Calculated properties

## Cs2CoClF5 in I4mm, #107
HSE06 hybrid DFT results
remark: doubtful: the cell and its end members may not have kept one structure
E_mix (ref. Cs2CoF6 and Cs2CoCl6, both Fm-3m): -32.23 meV per atom

## Cs2CoCl4F2 in I4/mmm, #139
WC results
remark: doubtful: it includes the strain energy of another functional's geometry
E_mix (ref. Cs2CoF6 and Cs2CoCl6, both Fm-3m): 32.90 meV per atom